When ordered Li4In2Al0.5Ga0.5As [C2/m] is calculated with PBE+D3(BJ) (remark: doubtful: it includes the strain energy of another functional's geometry), the mixing energy relative to Li4In2GaAs and Li4In2AlAs in the R-3m structure is -0.024 meV per atom.